Simulation summary

Formula & Symmetry & Functional & Result \\
\hline
InAlS3 & Cmc21 & HSE06+D3(BJ) & lowest optical-branch frequency at the BZ center (negative for an imaginary mode) 47.44 1/cm \\
MgPt$_2$In & I4/mmm, #139 & LAK & DOS near E$_F$ (about ±0.2 eV) 0.222 states/eV per atom; mean Fermi speed 11.08 10⁵ m/s \\